Simulation summary

| Crystal | Symmetry | System | Functional | RPA-corrected gallium vacancy formation energy [eV] |
|---|---|---|---|---|
| CaPd₃Ga₂ intermetallic | #191 | V_Ga⁰ center | r²SCAN with the RPA's correction | 2.22 |